DFT results

Compound; Space group; Case; Functional; Remark; Highest spin magnetic moment among all atomic sites [μB]
VNiSi; F-43m; -; DFT-PBEsol; -; 0.741
ScGa2N3; P3m1, no. 156; neutral Ga monovacancy (site 2 of 4), 48-site supercell; DFT-r2SCAN; -; 0.630
Hf3ZrTi2N6; P-1, no. 2; vanadium dopant on a Ti site, 1-in-4 replacement; HSE06+D3(BJ)-ATM; -; 1.919
Y2SSe2; P-6m2, no. 187; neutral Y monovacancy (6-fold site), biaxially strained by -1% in the (0001) plane (ordered-cell indices), supercell of 35 atoms; DFT-PBE; -; 0.177
H2FeO2; P-3m1; sheet, 1 layer; r2SCAN+rVV10; -; 3.675
CrFeO3; R32, no. 155; -; PW91+U; -; 4.271
MgCuO3; R-3; -; LDA+U; -; 0.526
zinc-blende CdTe; F-43m; Mn substituting for Cd, 1 in 16; DFT-HSE06; -; 4.423
NiClI; R3m, no. 160; nanosheet, 2 layers thick; LDA+U; -; 1.461
MnFeIn4O8; F-43m; -; DFT (LDA); not the ground state; 3.930
manganite (HMnO2); -; -; DFT-r2SCAN; -; 3.207
Al2PSb; R3m; neutral P vacancy, 28-atom cell; DFT-HSE06; -; 0.101